Within r2SCAN, BaRu2Ga9 (space group P6/mmm) is found to have a bulk elastic modulus of 81 GPa.
Within r2SCAN, CuIr15O36 (space group P2/m) is found to have a bulk elastic modulus of 163 GPa.
ordered RhIn₀.₅Ga₀.₅ (space group Fm3̄m) was studied in r2SCAN+rVV10, where its bulk elastic modulus equals 196 GPa.
Within r2SCAN, CuNiW4O11Te2 (space group I-4m2) is found to have a bulk elastic modulus of 133 GPa.
Na₆O(SO₄)₂ (space group Fm3̄m) was studied in r2SCAN, where its bulk elastic modulus equals 49 GPa.
Within r2SCAN, barium nickel silicide (BaNiSi) (space group P2₁3) is found to have a bulk elastic modulus of 67 GPa.
Within r2SCAN+rVV10, WB2S4 (space group P3m1) is found to have a bulk elastic modulus of 59 GPa.
Within r2SCAN, sodium copper nitride (Na₂CuN) (space group P3̄m1) is found to have a bulk elastic modulus of 58 GPa.
Within r2SCAN+rVV10, Sc₃₁As₁₀S₃₀ (space group P1) is found to have a bulk elastic modulus of 75 GPa.
calcium aluminum telluride (CaAl₂Te₄) (space group I422) was studied in r2SCAN, where its bulk elastic modulus equals 29 GPa.
Within r2SCAN, orthorhombic LaScO₃ is found to have a bulk elastic modulus of 167 GPa.
Within r2SCAN, NbIr₈ intermetallic (space group I4/mmm) is found to have a bulk elastic modulus of 355 GPa.